Simulation summary

crystal & symmetry & system & method & remark & result \\
\hline
Ca2AlGaNb2O10 & C2 & - & r2SCAN+D3(BJ) & doubtful: it includes the strain energy of another functional's geometry & enthalpy of formation -3.04 eV atom⁻¹ \\
hexagonal NaSnAs & P63mc & - & mTASK & - & effective mass of electrons 0.30 m_0 \\
tetragonal BaZrCu & P4/nmm & - & optB88-vdW & - & V/N 27.3 Å³ per atom \\
tetragonal SrAcGaO4 & I4mm & - & r²SCAN & - & static dielectric constant 22.1 \\
monoclinic AgHg2AlSe2S2 & Cm & - & r²SCAN & without LO-TO splitting & highest optical phonon frequency at Γ 448 cm⁻¹ \\
tetragonal CuGa2AsS2 & I-4m2 & +1% uniaxial strain along [100] & PBEsol+D3(BJ) & - & energy relative to the unstrained structure 0.605 meV per atom; uniaxial stress (+ tensile, − compressive) 1.027 GPa \\
rhombohedral CdZn4Se3Te2 & R3m & - & Stillinger-Weber (force field) & - & lowest optical phonon frequency at Γ (imaginary shown as negative) 35.52 cm⁻¹ \\
monoclinic BaP3 & C2/m & +1% biaxial strain in the (100) plane & HSE06 & - & calculated band gap 1.19 eV \\
orthorhombic HfZrAs2S2 & Imm2 & - & PET-MAD-S 1.6 (machine-learned potential) & - & lowest optical phonon frequency at Γ (imaginary shown as negative) 99.20 cm⁻¹ \\
Cs2Co4Se3S & Amm2 & - & HSE06 & - & net magnetic moment μ 1.00 μB per atom \\
ZrZnAg2 & I-4m2 & - & r²SCAN & - & calculated band gap 0.00 eV \\
tetragonal ordered Hg0.75Zn0.25Se & I-42m & - & HISS & - & effective mass of electrons 0.06 m_0 \\